DFT results

We ran DFT (r2SCAN) on a neutral Sc-on-Ag antisite in ScZrIrAg (space group F-43m) (32-atom cell, from the pure elements) and found that its E_f is 0.6 eV. When a ZnSe(101) slab (space group P42/mnm) (10.4 Å film) is calculated with hybrid DFT (HSE06), the computed E_gap is 2.9 eV. As measured, bulk ZnSe (F-43m) has a band gap of 2.6 eV (300 K).